First-principles data

crystal  space group  method  result
Na2Li2B2O5  Cmcm, No. 63  HSE06  calculated direct band gap 6.26 eV
Li2(N3)Cl  P2_1/m, No. 11  PBE  bulk modulus B 7 GPa
Mn3CN  C2/m  r2SCAN  E_form -0.27 eV/atom
Li2PbSiS4  I-42m  HSE06  volume per atom 20.2 Å³/atom